DFT results

crystal & system & method & remark & initial mean ICOHP of intact Al–Al backbonds, surface Al later bonded to 1 added I [eV] & final-state average ICOHP of the unbroken back bonds to Al of surface Al atoms having 1 added I neighbours [eV] \\
\hline
initially unpassivated aluminum (110) surface with iodine adsorbed to an areal density of 13.3 atoms/nm² & surface unit cell of 0.90 nm² & r²SCAN+rVV10 & a rebuilt layer, which a real surface needn't reach; from a provisional projection & -1.80 & -2.39 \\